Task: estimate the r²SCAN result for TcK3O4 [Pmn2_1].
Answer: me* along b 5.4 m_e, electron m* (∥ a) 13 m_e and electron effective mass me* along the c direction 20 m_e

Q: What does r2SCAN+rVV10 give for C17H15BrO2 [P2_1]?
A: The electron m* (∥ a) is 3.4 m_e and the me* along b is 18 m_e.

Q: What does r2SCAN+rVV10 give for delta-germanium disulphide?
A: The me* (∥ ab) is 0.63 m_e and the electron effective mass me* along the c direction is 1.3 m_e.

Q: What does r2SCAN+rVV10 give for ordered Cs2Rb0.5K0.5Bi [P-6m2]?
A: The me* (∥ ab) is 0.18 m_e and the electron effective mass me* along the c direction is 0.15 m_e.